Computed values

DFT (r2SCAN) gives a (001)-oriented surface of Pb2SO4F2 (space group C2/c, no. 15) (film 4.1 angstroms in thickness) a surface energy of 0.28 J/m2.
hybrid DFT (HSE06) gives MgY2Zn4 (space group C2/m, no. 12) a bulk modulus of 63 GPa.